DFT results

formula, space group, system, method, remark, result
trigonal HfZrSnSe6, No. 156, "antimony dopant on a selenium site (SbSe) (site 1 of 6), 1 in 24", PBE+D3(BJ), doubtful, total spin magnetic moment of the cell 0.288 Bohr magnetons; maximum site-projected spin moment 0.047 Bohr magnetons
orthorhombic HfGe2SiO8, No. 65, "neutral germanium vacancy (VGe), 24-atom cell", r²SCAN, -, total spin magnetic moment of the cell 4 Bohr magnetons; maximum site-projected spin moment 0.599 Bohr magnetons
rhombohedral ordered Sn0.125Si0.875C, No. 160, "nitrogen dopant on a carbon site (NC) (site 7 of 8), 4.17% N", SCAN, doubtful, total spin magnetic moment of the cell 0.375 Bohr magnetons; maximum site-projected spin moment 0.041 Bohr magnetons
monoclinic ordered Hf0.5Ti0.5O2, No. 12, "tantalum dopant on a hafnium site (TaHf), 1 in 6", PBEsol, doubtful, total spin magnetic moment of the cell 0.352 Bohr magnetons; maximum site-projected spin moment 0.110 Bohr magnetons
rhombohedral LaN3O6, No. 160, "hafnium dopant on a lanthanum site (HfLa), 1 in 5", PBEsol, doubtful, total spin magnetic moment of the cell 1 Bohr magnetons
trigonal ordered Ge0.25Si0.75, No. 156, "neutral germanium vacancy (VGe) (site 3 of 4), 48-atom cell", r2SCAN+rVV10, "doubtful: the moment doesn't fit the electron count, so bands are partly filled on this k-mesh", total spin magnetic moment of the cell 0.500 Bohr magnetons; maximum site-projected spin moment 0.059 Bohr magnetons
monoclinic Pb3ZrTi2O9, No. 6, "iron dopant on a titanium site (FeTi) (6-fold site), 1 in 4", PBE+U, -, total spin magnetic moment of the cell 4 Bohr magnetons; maximum site-projected spin moment 3.527 Bohr magnetons
orthorhombic Na2CrO4, No. 63, "nitrogen dopant on an oxygen site (NO) (3-fold site), 12.5% N", PBE, -, total spin magnetic moment of the cell 1 Bohr magnetons; maximum site-projected spin moment 0.446 Bohr magnetons
rhombohedral MgNiO2, No. 166, "neutral magnesium vacancy (VMg), 28-atom cell", LDA, -, total spin magnetic moment of the cell 12 Bohr magnetons; maximum site-projected spin moment 1.483 Bohr magnetons
InAlSb2, P3m1, "neutral In vacancy, 36-atom cell", r²SCAN, doubtful, total spin magnetic moment of the cell 0.246 Bohr magnetons; maximum site-projected spin moment 0.032 Bohr magnetons
monoclinic HfZrTi2O8, No. 8, "vanadium dopant on a titanium site (site 1 of 2), 1 in 6", PBEsol, -, total spin magnetic moment of the cell 1 Bohr magnetons; maximum site-projected spin moment 0.699 Bohr magnetons
monoclinic Be2Cd2HgTe5, No. 8, "antimony dopant on a tellurium site (SbTe) (next to 1 Cd and 3 Hg), 1 in 15", LDA, "doubtful: the moment doesn't fit the electron count, so bands are partly filled on this k-mesh", total spin magnetic moment of the cell 0.544 Bohr magnetons; maximum site-projected spin moment 0.058 Bohr magnetons